Calculated properties

Calculations on interstitial C in 3C-SiC [F-43m] (net spin 1 μB at charge +1 and 2 μB at charge 0) with HSE06 hybrid DFT (remark: the spin is unsure) yield a mass-weighted lattice relaxation ΔQ between the +1 and 0 charge states of 1.00 amu^½ Å and a maximum ionic displacement between the +1 and 0 charge states of 0.07 Å. Calculations on one impact of a neutral 50 eV Ar atom on partially F-substituted H–Si(111), one H per top Si atom before 7.8 H→F exchanges per nm² (along the normal, straight-in line passing 1.72 Å from F (z = +1.6 Å) and 1.72 Å from Si (z = 0), z from the top, slab at 0 K) with PBEsol on r²SCAN geometries (remark: not checked against measurements; the slab is thin for this impact; one trajectory, not a mean) yield a residual energy change of the relaxed slab with the Ar and everything it emitted, at rest, versus the pristine slab and the isolated projectile of 14.43 eV. With r2SCAN meta-GGA, we obtain for Mn substituting for Ti at the coincidence interface of C54 TiSi2(001) with Ti-terminated TiN(111) (one solute atom per 1.38 nm², matched at 7:19 surface cells, rotated by 4.2°, TiN strained by -3.1% and -3.6%, with a the shortest axis and c the longest) (remark: not checked against measurements; an idealized interface, with no sites tried inside the TiN; the host has moments that may be an artifact; the interface was relaxed in a higher electronic state; the conductor would break within itself first) a segregation energy at the TiN fracture surface relative to substitutional solute in bulk TiSi2 (negative if favourable) of 0.21 eV. With PBEsol on r²SCAN+rVV10 geometries, we obtain for a slab of hexagonal wurtzite Ga0.67Sc0.33N(0001) in contact on both sides with the Ti-terminated surface of short-circuited TiB2(0001) electrodes (8 cation layers, chemically ordered alloy with zigzag chains of the minority cation, AlB2-structured TiB2 strained to fit the film, single ferroelectric domain) (remark: not checked against measurements; the electrode is strained by up to 5.3%; an interface reacted; rough, as the potential in the film isn't linear) an out-of-plane electric field E_z inside the film (negative if antiparallel to P) of 1.9 MV/cm. With RPBE//r²SCAN+rVV10, we obtain for the etch step *SbH2 + *SbH → *Sb + SbH3(g) (SbH3 forming from SbH2 and a neighbouring SbH; once the site has reacted with 3 HBr) on clean GaSb(110) surface (simulation box with 1.58 nm² in-plane area) (remark: not checked against measurements; other bonds change too; the initial surface may have a lower form; the path doesn't form the gaseous product) a reverse activation energy relative to the adsorbed products of 0.45 eV. With rev-vdW-DF2, we obtain for the band of the antisymmetric deformation of CH3 bonded to N (2 modes per cell) at the reacting site after the step O-HfCl3* + MeNH2 → O-HfCl2(NHMe)* + HCl (earlier: HfCl4 binds at O-H and loses Cl as HCl) on low-cristobalite SiO2(101) (single-silanol coverage: 4.9 nm⁻²) (computational cell 1.6 nm² in area) (remark: not checked against measurements; the product may have lower forms) an out-of-plane IR intensity per cell of 6.6 km/mol. With HSE06 hybrid DFT, we obtain for the Ti–vacancy complex (Ti(Ga)–V(Ga)) in β-Ga2O3 [C2/m] (charge +1, spin 1/2, on the Ga site with 4 O at a mean 1.84 Å and the Ga site with 4 O at a mean 1.84 Å, about C2 symmetry, nucleus: O with 2 Ga at 1.98 to 1.99 Å, with the most spin, mean of 2 alike) (remark: the ground state is unsure; may be spin-contaminated) a net p-electron spin within the atom's projector augmented-wave sphere of 0.737 electrons. With HSE06 on r²SCAN+rVV10 geometries, we obtain for sphalerite-type ZnO with Li and B occupying 25% and 25% of the cation sublattice, respectively (stress-free, Zn24Li12B12O48 SQS supercell, one configuration) (remark: not checked against measurements) a valence-band-edge shift from the wurtzite phase, referenced to the anions of 0.33 eV and a conduction band minimum relative to that of the wurtzite phase, anion-aligned of -0.10 eV. Calculations on the gas-phase oxidative addition TaHCp2 + CH3OH → TaH2(CH3O)Cp2 with ωB97X-D3(BJ) (remark: the path may end in a higher isomer of the product) yield a Hirshfeld atomic charge q(Ta) in the product of 0.41 e. Calculations on Rh on Ga's site in GaAlSb2 [P-4m2] (an ordered alloy, in the growth that favours it most, with chemical potentials relative to the elements of -1.83 eV for Rh and -0.41 eV for Ga) with r²SCAN+rVV10 with HSE06 band edges (remark: the defect may not keep this charge in a larger cell; not checked against measurements) yield a formation energy E_f of the defect with charge +2 for a Fermi level at the top of the valence band of 3.16 eV. Calculations on Mg- and Nb-codoped o-ZrO2 (Pca2₁), Mg at 6.25% and Nb at 12.5% of the cation sublattice (zero stress, one Zr26Nb4Mg2O64 SQS supercell, coherent switching, oxygen moving across the cation planes, Pbcm pathway) with r²SCAN+rVV10 yield a volume per cation at the transition state of 32.66 Å³ and a calculated band-gap energy (at the transition state) of 3.0 eV. With HSE06 hybrid DFT, we obtain for Mg at the Ge position (Mg(Ge)) in alpha-quartz GeO2 (charge +2, spin 2, about C1 symmetry, nucleus: O with 2 Ge at 1.72 to 1.75 Å, 4.94 Å from the atom with the most spin) (remark: a lower, rearranged state exists; the ground state is unsure) a ¹⁷O Fermi contact term of 0.58 MHz, an electron–nuclear dipolar coupling constant T for ¹⁷O (A∥ = A_iso + 2T) of -2.59 MHz, a nuclear quadrupole coupling constant of ¹⁷O of -8.05 MHz, an asymmetry of the EFG tensor of 0.58, a net spin within the atom's Voronoi cell of 0.053 electrons and a net p-electron spin within the atom's projector augmented-wave sphere of 0.050 electrons. With binary-encounter-Bethe (BEB) theory on G0W0 levels//ωB97X-D3(BJ), we obtain for gaseous [GaH3]2 (name: gallium trihydride dimer) (remark: not checked against measurements) a total electron ionization cross section at 12 eV of 0.117 Å², a total electron ionization cross section at 15 eV of 1.39 Å², a total electron ionization cross section at 20 eV of 3.48 Å², a total electron ionization cross section at 30 eV of 6.18 Å², a total electron ionization cross section at 50 eV of 8.28 Å² and a total electron ionization cross section at 70 eV of 8.67 Å². Calculations on EtSH adsorbed on hydroxylated MgO(111), with 13.1 bridging OH per nm² (intact molecule, surface coverage 1.09 nm^-2) with HSE06-D3//r²SCAN+rVV10 (remark: not checked against measurements) yield an energy of adsorption, negative when adsorption is favorable of -0.55 eV. Calculations on the Co solute atom at the (0001) surface of Ru [P6_3/mmc] (A step (close-packed, square microfacet) of the unreconstructed stepped (01-19) surface, 10.5 Å mean terrace width, A/B steps alternating, 1 Co every 8.1 Å along the step) with DFT (PBEsol) (remark: the same calculation in r2SCAN+rVV10 missed its lab check) yield a step-edge binding energy E_b (most favourable terrace site to most favourable step site, positive for attraction to the step) of 0.27 eV, a shift in step-edge energy per unit length for terrace-to-step transfer of cobalt of -33 meV/Å, a log₁₀(θ_step/θ_terrace) for the most favorable step and terrace sites in the dilute Boltzmann limit at 25 °C of 4.5, a log₁₀(θ_step/θ_terrace) for the most favorable step and terrace sites in the dilute Boltzmann limit at 200 °C of 2.9 and a log₁₀(θ_step/θ_terrace) for the most favorable step and terrace sites in the dilute Boltzmann limit at 400 °C of 2.0. Calculations on interstitial O near the interfaces of HfO2 over SiO2 on Si(110) (0.4 Å into the Si from interface 1, the upper (110) face of Si against SiO2, bonded to 2 Si at charge 0, bonded to 2 Si at charge -2, Fermi level at the VBM of Si, against O2 molecules) with HSE06 hybrid DFT (remark: one site in one model; its depth differs with its charge; not checked against measurements) yield an E_form(q = -2) of 0.15 eV. Calculations on the gas-phase protolysis Rh(hfac)(CO)2 + N2H4 → Rh(NH2NH)(CO)2 + Hhfac (Hhfac: hexafluoroacetylacetone (enol), hfac: hexafluoroacetylacetonate) with ωB97M-V on a saddle from the learned potential OrbMol-v2 (remark: not checked against measurements; DFT didn't confirm this saddle) yield an electronic energy of the transition state for step 2 of 2 on the singlet pathway relative to the separated reactants of 28.6 kJ/mol. With r2SCAN meta-GGA, we obtain for an O atom (bonded to 1 In, 1 Ga and 1 Zn; 3.36 Å from the defect) at interstitial H (charge +1; as a hydroxyl; nearest metals Ga at 2.3 Å, In at 2.8 Å, Ga at 3.0 Å, Zn at 3.1 Å and Ga at 3.2 Å) in In-Ga-Zn oxide (amorphous, 1:4:1 metal atomic ratio) (remark: such values missed their lab check; a learned potential made the glass; includes a lasting rearrangement of the glass) a ¹⁷O QCC (C_Q) of 4.32 MHz and an asymmetry η_Q of the quadrupole coupling tensor of 0.70. Calculations on an O atom (bonded to 1 H at 0.96 Å, 1 Ga at 1.86 Å and 1 Zn at 2.02 Å; bonded to the added H; 0.4 Å into the amorphous InGa3Zn2O8 from the interface) at Si on Ga's site with added H (charge +2; 1.8 Å into the amorphous InGa3Zn2O8 from the interface) in a stack of amorphous HfO2 film on amorphous InGa3Zn2O8 with PBEsol ΔSCF on HSE06 geometries (remark: atoms' shifts narrowly missed their lab check; one small model of the interface; includes a wider rearrangement of the stack) yield an O 1s binding energy shift relative to the average inside the defect-free amorphous InGa3Zn2O8 of 1.67 eV, an O 1s ΔBE (initial-state part, ref. mean BE inside a-InGa3Zn2O8 without the defect) of 0.90 eV and a screening contribution to the O 1s binding-energy shift with respect to the average inside the a-InGa3Zn2O8 without the defect of 0.77 eV. With ωB97X-D3(BJ), we obtain for the gas-phase protolysis MoOCl3F + HF → MoOCl2F2 + HCl a Mo–F internuclear separation for the new bond in the first-listed product of 1.84 Å, a Mayer bond order of the new Mo-F bond in the first product of 0.92, a partial atomic charge (Hirshfeld) on Mo in product 1 of 0.96 e, a length of the newly formed H–Cl bond in the second product of 1.28 Å and a H-Cl Mayer BO (bond formed, product 2) of 0.99. Calculations on an MFM capacitor at V = 0 (film: Pca21 HfO2 (001), both electrodes: Mo (110)) (8 cation planes thick, bcc Mo strained to fit the film, abrupt single-domain model, polarization counted from cubic fluorite, with 1 O removed for each outermost cation at its top interface, polarized away from the top interface) with LDA on r²SCAN+rVV10 geometries (remark: not checked against measurements; an energy is sensitive to the k-mesh; includes any change in the interface's reconstruction) yield an uncorrected oxygen removal energy at the stoichiometric interface with respect to O2 at 0 K of 4.75 eV per O removed. Calculations on gaseous LaCl3(py)⁻ (doublet, anion of: trichloro(pyridine)lanthanum) with ωB97X-D3(BJ) yield a stockholder (Hirshfeld) charge on La of 0.69 e, a Hirshfeld charge on each Cl atom of -0.40 e, a Hirshfeld group charge of pyridine of -0.48 e, a Hirshfeld spin population ρ_spin(La) of 0.05, a Hirshfeld ρ_s per Cl atom of 0.00 and a Hirshfeld α−β population summed over the C5H5N ligand of 0.94. With ωB97M-V//ωB97X-D3(BJ), we obtain for the gas-phase reaction of Ti(CH3CH(CH3)O)4 with SiH4 to form Ti(CH3CH(CH3)O)3(SiH3) and CH3CH(CH3)OH a ratio of the Eckart tunneling-corrected to the uncorrected rate constant for the highest TS at 100 °C of 2, a ratio of the Eckart tunneling-corrected to the uncorrected rate constant for the highest TS at 200 °C of 1.5, a ratio of the Eckart tunneling-corrected to the uncorrected rate constant for the highest TS at 300 °C of 1.3 and a ratio of the Eckart tunneling-corrected to the uncorrected rate constant for the highest TS at 400 °C of 1.2. With G0W0@ωB97X-D3(BJ)//ωB97X-D3(BJ), we obtain for gaseous AlH3(NMe3) (name: trihydrido(trimethylamine)aluminium) (remark: not checked against measurements) an electron binding energy of occupied level 8, numbered downward from the highest with degenerate levels taken together of 17.8 eV, an electron binding energy of occupied level 9, numbered downward from the highest with degenerate levels taken together of 21.0 eV, an electron binding energy of occupied level 10, numbered downward from the highest with degenerate levels taken together of 24.1 eV and an electron binding energy of occupied level 11, numbered downward from the highest with degenerate levels taken together of 30.0 eV.